First-principles data

We ran RPBE//r²SCAN+rVV10 on the reaction O-SiPh(OMe)2* + H2O → O-SiPh(OH)(OMe)* + MeOH (co-reactant's ligand exchange; following O-H* + SiPh(OMe)3 → O-SiPh(OMe)2* + MeOH; the grafted Si is bonded to one O of the surface) on OH-terminated α-cristobalite SiO2(101), 4.9 single SiOH/nm² (A = 1.63 nm² per surface cell) (remark: r2SCAN+rVV10 missed its lab check on barriers; a higher saddle may lie on the way) and found that its activation energy from the adsorbed state is 1.41 eV, its ΔE‡ measured from the infinitely separated reactants is 1.17 eV and its Ea,rev (from adsorbed products) is 1.40 eV.